Computed values

NiAs-type ScTe by LDA => DOS within ~0.2 eV of E_F 0.783 states/eV per atom, average electron speed at the Fermi level 3.152 10⁵ m/s
WPt2Cu [P4/mmm], +0.75% (100) biaxial strain by WC => theoretical energy gap 0.00 eV
TiSn3S3Se5 [P3m1], -0.8% uniaxial strain parallel to [1-100] by rVV10 => unit-cell parameter a 3.766 Å, c lattice constant 24.03 Å, ρ_calc 5.013 g cm⁻³, average nearest-neighbor distance 2.640 Å, d_min(S–first shell) 2.431 Å, maximum distance from S to its first-shell neighbors 2.645 Å
YO2 [C2/m] by MS0 (remark: doubtful: it includes the strain energy of another functional's geometry) => E_form -3.26 eV atom⁻¹
fergusonite LuTaO4 [C2/c], -1.5% strain along the [001] axis, no transverse cell relaxation by optPBE-vdW => theoretical energy gap 4.01 eV
AlB2N3 [Cm], at 2.5 GPa by r2SCAN+rVV10 => maximum distance from B to its first-shell neighbors 1.480 Å, ΔV/V -1.298 %
InN [F-43m], -1.2% biaxial strain in the (001) plane by LDA => strain-induced change in total energy 2.019 meV/atom, mean in-plane normal stress in the tension-positive convention -1.747 GPa
Mn4Pd3Ni [P4/mmm] by r²SCAN => magnetic moment 2.29 μB/atom